DFT results

[rev-vdW-DF2] MoWSeTe2S (No. 156), biaxially strained by +1.5% in the (0001) plane: directional harmonic mean hole mass ⟨1/mh*⟩⁻¹ = 0.957 mₑ, energy relative to the unstrained structure = 5.624 meV atom⁻¹, average in-plane stress (tensile positive) = 2.760 GPa
[LDA] Ta2SnNiO8 (No. 12) (remark: doubtful): directional harmonic mean hole mass ⟨1/mh*⟩⁻¹ = 8.001 mₑ
[PBE] B2AlSb3 (No. 44) (remark: doubtful: the gap is so narrow that the bands may be inverted): directional harmonic mean hole mass ⟨1/mh*⟩⁻¹ = 0.177 mₑ
[PBE] ZrPI, atomically thin sheet, +3% in-plane biaxial strain (remark: doubtful): directional harmonic mean hole mass ⟨1/mh*⟩⁻¹ = 0.383 mₑ